| Crystal | Symmetry | System | Functional | Remark | Result |
|---|---|---|---|---|---|
| non-crystalline In–Ga–Zn oxide with [In]:[Ga]:[Zn] = 1:1:2 | - | Zn atom (neighbours O at 1.90, 1.99, 2.04 and 2.04 Å; nearest metal Ga at 2.62 Å; 2.44 Å from the defect) at interstitial H (charge +1; as a hydroxyl; nearest metals Zn at 2.4 Å, Zn at 2.6 Å, Zn at 2.8 Å, Ga at 2.9 Å and In at 3.0 Å) | LAK ΔSCF on r²SCAN geometries | not checked against measurements; a learned potential made the glass; includes a lasting rearrangement of the glass; without the cell's charged background, about 0.2 eV higher per unit of positive charge | E_B(Zn 2p) − ⟨E_B(Zn 2p, defect-free film)⟩ 0.35 eV |
| reaction Al(N(CH₃)₂)2* + CuI* → Al(N(CH₃)₂)2I* + Cu* on Al/Cu-terminated θ-CuAl₂(101) | - | - | harmonic transition-state theory on r²SCAN+rVV10//rev-vdW-DF2 | the same calculation in rev-vdW-DF2 missed its lab check on barriers; the surface itself rearranges | lg(k_f/s⁻¹) at 200 °C, site-normalised, unit coverages 8.4; lg(k_f/s⁻¹) at 300 °C, site-normalised, unit coverages 9.1; lg(k_f/s⁻¹) at 400 °C, site-normalised, unit coverages 9.5; log₁₀(k_−1/s⁻¹), reverse step, per site with θ = 1 for each reacting adsorbate, T = 300 °C 7.7 |
| product complex of the gas-phase protolysis Ru(MeCp)2 + HCl → Ru(MeCp)Cl + MeCpH | - | singlet; MeCpH: 1-methylcyclopentadiene | ωB97X-D3(BJ) | - | molar entropy at 298 K and 1 bar referenced to the isolated reactants -137.3 J/(mol K); Σq_Hirshfeld (atoms of reactant 1) 0.31 e |
| Si(100)-2×1 surface saturated with H–Si–Si–NH₂ dimers, all oriented the same way within a row | - | surface Si atom (bonded to N and 2 Si, and to F of the adsorbate; 1.7 Å below the adsorbate-free surface's top heavy atom) beside reacted SF6 (split into F4S (with no bond to the surface) and 2 × F (on Si)), coverage = 0.85/nm2 | HSE06 ΔSCF on r²SCAN+rVV10 geometries | its lab check passed, but had no case like this; other products may be lower | Si 2p3/2 core ionization energy (relative to the vacuum level of the surface with no adsorbate, calibrated using one experimental peak) 105.11 eV; Si 2p3/2 binding energy shift relative to the substrate peak 1.75 eV |
| Langmuir–Hinshelwood step between Rh(hfac)* and O* forming Rh(CF₃C(O)CC(CF₃)O)* and OH* on Rh(100) | - | hfac: hexafluoroacetylacetonate | rev-vdW-DF2 | this method puts whole depositions too far uphill; a bond is so stretched that an adsorbate may be little more than its pieces; a ligand is bound by another atom than usual | energy change of the surface reaction, each species adsorbed on its own -0.17 eV |
| decomposition of SiH₃Cl* to SiH₃* + Cl* over silicon-terminated tetragonal WSi₂(112) with preadsorbed bromine (6.4 atoms/nm²) | - | surface cell area 1.24 nm² | RPBE//rev-vdW-DF2 | the surface itself rearranges; the layer has a lower arrangement that the search missed; the layer rearranges into a higher form than its reference, and a lower one may exist; the reactant is unbound in this method, so this means little | intrinsic activation energy of the surface step, from the adsorbed reactant 2.61 eV |
| wurtzite AlN | - | Mg–Ca defect pair (Mg_Al–Ca_Al), charge 0, spin 1, about Cs symmetry, nucleus: Ca with 4 N at 2.18 to 2.25 Å, part of the defect, 2.22 Å from the atom with the most spin | PBEsol on HSE06 geometries | the ground state is unsure; the isotropic part lacks core polarization | ⁴³Ca Fermi-contact hyperfine constant -1.89 MHz; anisotropic ⁴³Ca hyperfine constant b (A∥ = a + 2b) -3.20 MHz |
| β-Si₃N₄ | - | Hf–Ge defect pair (Hf_Si–Ge_Si), charge -1, spin 1/2, about C1 symmetry, nucleus: Si with 4 N at 1.68 to 1.78 Å, 2.89 Å from the atom with the most spin, the higher in isotropic coupling's size of 2 such | DFT-HSE06 | this charge is never the stable one; the isotropic part lacks core polarization | isotropic hyperfine constant a(²⁹Si) 1.79 MHz; ²⁹Si dipolar hyperfine coupling T (A∥ = a_iso + 2T) -6.75 MHz |
| tetragonal (P42/nmc) HfO2 with Gd on 6.25% of the cation sites and compensating vacancies on 1.56% of the O sites | - | clamped to the polar phase's (001) plane at +2% biaxial strain, in its own lowest orientation, one quasi-random Hf30Gd2O63 cell | DFT (LDA) | the same calculation in r2SCAN+rVV10 missed its lab check; the tetragonal cell is distorted, and is tetragonal only on average | relative energy (polar Pca2_1 film = 0) 21.4 meV per formula unit |
| Ta at the Rh/TiN coincidence phase boundary with (111) planes facing each other and Ti-terminated TiN | - | 1 solute per 1.00 nm², 16:13 surface unit cell match, twist angle 13.9°, TiN strain -0.4% and -0.4% | RPBE | the same calculation in r2SCAN missed its lab check; an idealized interface, with no sites tried inside the TiN; the conductor would break within itself first | Rice-Wang strengthening energy per solute atom (positive = strengthening, negative = embrittling), solute remaining on the TiN surface 4.02 eV |
| oxygen vacancy with an added fluorine atom near the interface of monoclinic HfO₂(001) deposited on amorphous SiO₂ | - | m-HfO₂ side of interface 2, defect-interface separation 0.5 Å | HISS | one site in one model; a metastable level in HSE06; includes a wider rearrangement of the stack; the same calculation in HSE06 missed its lab check | thermodynamic transition level ε(0/-1) referenced to the valence band maximum of monoclinic HfO₂ 4.51 eV |
| the aqueous cleavage of the B-O bond of B(OH)2-OSi(OH)3 (a cluster model of borosilicate glass) by acid hydrolysis with H3O⁺ | - | 4 further explicit waters, etchant at 1 mol/L, associative path | ωB97M-V/SMD//B3LYP-D4 | this method missed its lab check; the change with temperature is unreliable; probably too high, as the hydronium must stay beside the bond | Δ‡G at 80 °C (greatest increase from the reactants or any preceding local minimum) 75.2 kJ mol⁻¹; log10 of the per-bond transition state theory rate in s⁻¹ at 80 °C in 1 M etchant 1.7; Δ‡G at 160 °C (greatest increase from the reactants or any preceding local minimum) 92.4 kJ mol⁻¹; log10 of the per-bond transition state theory rate in s⁻¹ at 160 °C in 1 M etchant 1.8 |
| Mo₃Si | No. 223 | Cr₃Si structure, sheared on the (011) plane in the [100] direction, all other stresses zero | DFT-r2SCAN | - | strain along the plane normal under 21% shear 1.5 %; strain along the plane normal under 24.5% shear 2.0 % |
| non-crystalline In–Ga–Zn oxide with [In]:[Ga]:[Zn] = 1:2:1 | - | O atom (bonded to 1 In, 1 Ga and 1 Zn; 3.93 Å from the defect) at an O vacancy holding two H (charge +2; as one H on metal and a hydroxyl; the missing O was bonded to 2 In, 1 Ga and 1 Zn; nearest metals Zn at 2.0 Å, In at 2.2 Å, In at 2.3 Å, Ga at 2.5 Å and In at 3.4 Å) | HSE06 on r²SCAN geometries | such values missed their lab check; a learned potential made the glass | ¹⁷O quadrupolar coupling constant C_Q 5.45 MHz |
| beta-Ga₂O₃ | - | Cl–Ca defect pair (Cl_O–Ca_Ga), most stable geometry for each charge state | DFT-HSE06 | the supercell may bias an open shell's anisotropy; not checked against measurements | CTL (+1/0) referenced to the valence band edge, cell volume changed hydrostatically by -1.5% 0.467 eV; CTL (+1/0) referenced to the valence band edge, cell volume changed hydrostatically by +1.5% 0.515 eV; (+1/0) charge transition level above the VBM at -2% biaxial strain in the (001) plane 0.479 eV; (+1/0) charge transition level above the VBM at +2% biaxial strain in the (001) plane 0.403 eV; defect level E(+1/0) − E_v, uniaxially stressed along [100] to -1% strain 0.496 eV; defect level E(+1/0) − E_v, uniaxially stressed along [100] to +1% strain 0.483 eV |
| La,Ta-codoped polar orthorhombic Hf₀.₅Zr₀.₅O₂ (Pca2₁) with 6.25% La and 6.25% Ta on the cation sites | - | (001) thin film, 0% epitaxial strain, one Hf₁₄Zr₁₄La₂Ta₂O₆₄ SQS supercell, lowest unconstrained path found for ferroelectric switching of 32 f.u. | DFT-r2SCAN | not checked against measurements; its saddle is one of uniform reversal | ferroelectric switching energy barrier 29.5 meV per formula unit |